| Compound | Symmetry | Method | Remark | Formation energy [eV/atom] |
|---|---|---|---|---|
| Al₇As₅Sb₂ | #119 | PBEsol | - | -0.32 |
| NbRu₅Al₄ | #123 | HSE06 | doubtful: it includes the strain energy of another functional's geometry | -0.82 |
| SnSi₁₁ | #156 | PET-MAD-S 1.6 (machine-learned potential) | - | 0.08 |
| SnGe₆Pb | #160 | LAK | doubtful: it includes the strain energy of another functional's geometry | 0.17 |
| Sr2Zn3Al | Cm | PET-MAD-S 1.6 (machine-learned potential) | - | -0.26 |
| LuScSe₂ | #166 | HSE06 | doubtful: it includes the strain energy of another functional's geometry | -1.73 |
| Mg₂MnHf₃Ir₆ | #71 | HSE06 | - | -0.96 |
| V₂Ru₃Zn | #123 | r2SCAN | - | -0.37 |
| WP₄ | #12 | LDA | - | -0.26 |
| Na₂LiAg₂AuC₆ | #5 | r²SCAN+D4 | doubtful: it includes the strain energy of another functional's geometry | 0.31 |
| Cs2AsBr5 | I4mm | PET-OMat-S (machine-learned potential) | - | -1.31 |
| HgI₂Br | #1 | LDA | doubtful: it includes the strain energy of another functional's geometry | -0.55 |
| SnSeS | #24 | r²SCAN+rVV10 | doubtful: it relaxed to a cell whose proportions differ from the given one's by over 8% | -0.43 |
| TiNi₂Si₂ | #139 | PBEsol | - | -0.71 |
| HfSn5Se12 | C2 | r2SCAN | - | -0.52 |
| TaAuPtPd | #119 | SevenNet-0 (machine-learned potential) | - | -0.43 |